Computed values

## Si2Cl6* → SiCl2SiCl3* + Cl* on the Si-terminated CoSi2(111) surface with 3.4 acac/nm² preadsorbed, 1.49 nm² cell, acac: acetylacetonate
harmonic transition-state theory on r²SCAN+rVV10//rev-vdW-DF2 results
remark: the same calculation in rev-vdW-DF2 missed its lab check on clean surfaces' barriers; the layer has a lower arrangement that the search missed; counts from the reactant's rearranged layer; the top may be too high, as its layer is in a higher form than the reactant's; the barrier may be too low, as DFT didn't follow the whole path; may be too fast, as any rise to the separated fragments isn't counted
log10 of the reactive uptake coefficient at 300 °C, excluding site blocking by the layer: -17.2